First-principles data

SiO2/4H-SiC stack with (0001) and (000-1) interfaces, Si dangling bond (backed by three C) with N in place of the Si (charge +1; spin moment 1 μB; 1.2 Å into the 4H-SiC from the interface at the Si face (0001) of 4H-SiC; nearest its centre are N at 0.0 Å, C at 1.5 Å and C at 1.5 Å) in a stack by PBEsol on HSE06 geometries (remark: atoms' shifts narrowly missed their lab check; one small model of the interface) → defect-induced initial-state C 1s binding-energy shift for one atom 1.5 Å from the defect center (3rd highest value among 3 site types at that distance) 2.20 eV, initial-state C 1s BE shift due to the defect for the atom with the 2nd highest of 3 distinct values 1.5 Å from its center 2.34 eV, defect-induced C 1s XPS binding energy shift in the initial-state approximation for the one atom of the highest-valued of 3 types located 1.5 Å from the center of the defect 2.43 eV, Si 2p ΔBE due to the defect (initial state, single atom, r = 2.7 Å from the defect centre) 0.50 eV, defect-induced initial-state Si 2p binding-energy shift averaged over 2 atoms 2.8 Å from the defect center 0.59 eV, Si 2p ΔBE due to the defect (initial state, single atom, r = 2.9 Å from the defect centre) 0.53 eV